First-principles data

PBE+U run on rhombohedral Cd2FeNi3O8 in #166 finished: cell parameter a = 6.174 angstrom, unit cell dimension c = 14.99 angstrom
r²SCAN run on rhombohedral ordered AlP0.5As0.5 in #160, biaxial ε∥ = -3%, (0001) plane finished: calculated lowest direct bandgap = 2.425 eV
SevenNet-l3i5 (machine-learned potential) run on triclinic LiNbOH3 in #2 finished: isotropic shear modulus μ (Hill approximation) = 23.10 GPa, isotropic Young's modulus in the Voigt–Reuss–Hill (VRH) scheme = 61.46 GPa
optB88-vdW run on Mg5Zn2O7 in R-3m finished: effective mass of electrons = 0.33 mₑ
GGA-PBEsol run on Sc2InGaSe6 in R3 finished: elastic Debye temperature θD = 240.3 K
GGA-PBE run on Hf2TiCN2 in P3m1, -0.5% biaxial strain in the (11-20) plane finished: out-of-plane strain normal to (11-20) = 0.295 %
DFT-LDA run on GeBiInSe4, 2D slab finished: calculated lowest direct bandgap = 0.672 eV
r²SCAN run on L12 TiZn3 finished: average DOS within approximately ±0.2 eV of the Fermi level = 0.735 states/eV per atom, average Fermi velocity = 3.781 10⁵ m/s